Simulation summary

Within PBEsol on rescaled r2SCAN geometries, one additional O atom incorporated in an amorphous MoN matrix (mean over cells, most stable site half filled in equilibrium with ideal triplet O2 gas) (remark: not checked against measurements; a most stable site has a host atom moved to another place, and a lower one may have been missed; a learned potential made the glass) is found to have a log10 of the gas pressure in bar (25 °C) of -94.5, a log10 of the gas pressure in bar (100 °C) of -73.6 and a log10 of the gas pressure in bar (400 °C) of -36.7.